{"compound": "Mo", "space_group": "Im-3m", "system": "foreign Pt atom on the (110) crystal face, unreconstructed, with the step along [1-11], on the vicinal (5 4 -1) surface with terraces 11.5 Å wide, one Pt per 8.1 Å of step, with Pt as an adatom on the terrace", "method": "PBEsol", "perpendicular distance d⊥ above the bulk-terminated terrace [Å]": 1.79, "shortest Pt-Mo interatomic distance [Å]": 2.50}
{"compound": "Ru", "space_group": "P63/mmc", "system": "Si adatom on the (0001) surface, unreconstructed, with the B step (close-packed, with a triangular microfacet), on the vicinal (01-19) surface with terraces 10.5 Å wide on average, between A and B steps in turn, one Si per 8.1 Å of step, with Si in the terrace's middle, in an hcp hollow, bonded to 3 Ru of the terrace", "method": "PBEsol", "perpendicular distance d⊥ above the bulk-terminated terrace [Å]": 1.65, "shortest Si-Ru interatomic distance [Å]": 2.35}
{"compound": "Rh", "space_group": "Fm-3m", "system": "F adatom on the (111) surface, unreconstructed, with the B step (close-packed, with a triangular microfacet), on the vicinal (332) surface with terraces 12.3 Å wide, one F per 8.0 Å of step, with F in the terrace's middle, bonded to 2 Rh of the terrace", "method": "PBEsol", "perpendicular distance d⊥ above the bulk-terminated terrace [Å]": 1.69, "shortest F-Rh interatomic distance [Å]": 2.15}
{"compound": "Cu", "space_group": "Fm-3m", "system": "B adatom on the (111) surface, unreconstructed, with the A step (close-packed, with a square microfacet), on the vicinal (557) surface with terraces 12.4 Å wide, one B per 7.6 Å of step, with B in the terrace's middle, in an fcc hollow, bonded to 3 Cu of the terrace", "method": "PBEsol", "perpendicular distance d⊥ above the bulk-terminated terrace [Å]": 1.14, "shortest B-Cu interatomic distance [Å]": 1.91}